Calculated properties

Calculations on a neutral N interstitial in InTe (space group Fm-3m) (32-atom cell, Te-rich) with PBEsol yield a defect formation enthalpy ΔHf of 1.87 eV.

Calculations on the tantalum niobium tungsten carbide Ta₃Nb₂WC₆ (space group No. 189) with r2SCAN yield an average volume per atom of 11.4 Å3/atom.

Experimentally, undoped SiO2 (amorphous) has a band gap of 8.9 eV (approximate). With HSE06, we obtain for Si-site Al (Al_Si) in beta-cristobalite SiO₂ (space group No. 122) (under +1% of biaxial strain in the (001) plane, 1 in 8) a computed maximum bandgap in the neighbourhood of the Fermi energy of 6.707 eV, a computed E_LUMO − E_HOMO of 0.000 eV, a total spin moment per cell of 1 μB and a largest single-site spin moment (m_max) of 0.168 μB.

Calculations on Al₆In₃CN₈ (space group No. 1) (close pair) with SevenNet-0+D3(BJ) (machine-learned potential) yield an E_int of the pair (< 0 for attraction) of -0.558 eV.

With PBE, we obtain for the cobalt magnesium oxide CoMg₄O₅ (space group No. 71) an average volume per atom of 9.6 Å3/atom.

With PBE, we obtain for the (100) surface plane of vanadium sulfide VS₂ (space group No. 136) (14.2 Å film) a workfunction of 5.74 eV.

Calculations on a neutral vacancy on the Sr sublattice (V_Sr) in strontium iodide SrI₂ (space group No. 62) (24-atom cell) with PBE (remark: doubtful: the moment doesn't fit the electron count, so bands are partly filled on this k-mesh) yield a total spin moment per cell of 1.764 μB and a largest single-site spin moment (m_max) of 0.155 μB.

Calculations on the (110) surface plane of CoPtAl₂ intermetallic (space group No. 123) (6.4 Å film) with r2SCAN (remark: doubtful: it includes the strain energy of another functional's geometry) yield a γ_surf of 1.70 J m⁻².

With LDA, we obtain for a 2H-SiC(10-10) slab (13.3 Å film, hydrogen-capped) an electron affinity of 2.62 eV.

Calculations on a neutral Ta vacancy in TaNbN2 (space group P-6m2) (36-atom cell) with r2SCAN yield a mean density of states in a window of roughly ±0.4 eV centred on EF of 0.157 states/eV per atom.

Calculations on an atomically thin sheet of Ga₂Al₄Te₃Se₃ with HSE06 (remark: doubtful) yield an IP of 5.78 eV.

Calculations on the ruthenium nickel silicide RuNiSi (space group No. 189) with PET-OMat-S (machine-learned potential) (remark: without LO-TO splitting) yield a highest phonon wavenumber at q = 0 (without LO–TO splitting) of 411 cm^-1.

With PBEsol, we obtain for an ordered Zr₀.₅Ti₀.₅Si(100) slab (space group No. 31) (7.4 Å film) an average distance from each atom to its closest neighbor of 2.487 Å, a distance between the top and bottom atomic planes of the slab of 5.701 Å and a separation of the closest pair of atoms of 2.372 Å.

With r2SCAN, we obtain for the (10-10) surface of Ta2NbP3 (space group P-62m) (19.7 Å film) a γ_surf of 2.65 J m⁻².

Calculations on an atomically thin sheet of 3R-WS₂ (3 layers) with PBE0 (remark: doubtful) yield an electron affinity of 3.39 eV.

Calculations on O-site N (N_O) (site 3 of 3) in hafnium tin oxide HfSn₃O₈ (space group No. 21) (12.5% N) with BLYP yield a total spin moment per cell of 1 μB and a largest single-site spin moment (m_max) of 0.905 μB.

Calculations on NiPd₂PtSi₂Ge₂ (space group No. 6) with PBEsol yield a mean density of states in a window of roughly ±0.4 eV centred on EF of 0.283 states/eV per atom and a PtPd₂NiGe₄–PtPd₂NiSi₄ mixing energy (Pm endmembers as reference) of 6.959 meV per atom.

As measured, ZnSe0.5Te0.5 (alloy, F-43m) has a band gap of 2.3 eV. Calculations on ordered ZnSe₀.₅Te₀.₅ (space group No. 156) with PW91 yield a computed bandgap of 0.57 eV.

Calculations on a xenotime-type LuPO₄(110) slab (4.8 Å film) with PBEsol yield a γ_surf of 0.99 J m⁻².

With PBE0, we obtain for the scandium indium gallium oxide ScInGa₂O₆ (space group No. 146) a computed bandgap of 5.23 eV.

Calculations on an atomically thin sheet of ordered InSe₀.₅S₀.₅ (space group No. 164) (1 layer) with LDA yield a computed direct band gap of 1.619 eV.

With PBE, we obtain for ordered Mg₀.₅Cd₀.₅GeAs₂ (space group No. 82) a bulk modulus B0 of 52 GPa.

With PBE, we obtain for a B2 RuHf(110) slab (space group No. 221) (11.5 Å film) a workfunction of 4.35 eV.

Calculations on the (010) surface plane of hafnium zirconium titanium nitride HfZrTiN₃ (space group No. 44) (9.0 Å film) with revPBE (remark: doubtful) yield a mean density of states in a window of roughly ±0.2 eV centred on EF of 0.459 states/eV per atom.

Calculations on a neutral vacancy on the Al sublattice (V_Al) (3-fold site) in Al₃La₃N₂O₆ (space group No. 8) (28-atom cell) with HSEsol yield a computed maximum bandgap in the neighbourhood of the Fermi energy of 2.458 eV, a computed E_LUMO − E_HOMO of 1.133 eV, a total spin moment per cell of 1 μB and a largest single-site spin moment (m_max) of 0.332 μB.

With PBE, we obtain for the (100) surface of YMnAs2 (space group P4/nmm) (7.7 Å film) a magnetization M of 0.55 μ_B/atom.

In experiments on bulk TiMgO3 (R-3), the band gap is 3.7 eV (298 K). Calculations on an ilmenite-type TiMgO₃(0001) slab (18.5 Å film) with PBEsol yield a computed bandgap of 3.58 eV.

With MACE-MPA-0 (machine-learned potential), we obtain for the scandium titanium nitride ScTiN₂ (space group No. 59) a formation energy of -1.88 eV per atom.

With r2SCAN, we obtain for the (010) surface of In2ScAlN4 (space group Cm) (8.6 Å film) a computed bandgap of 1.38 eV.

Calculations on a neutral Se vacancy (next to 4 In and 2 Sb) in a sheet of InSbSe3 (20-atom cell) with PBEsol yield a workfunction of 4.94 eV.

With LDA, we obtain for Zn₂AsBr (space group No. 160) a formation energy of -0.39 eV per atom.

Calculations on an atomically thin sheet of Bi₃SbTe₆ (space group No. 8) (1 layer) with PBEsol+D3 yield a computed bandgap of 0.94 eV.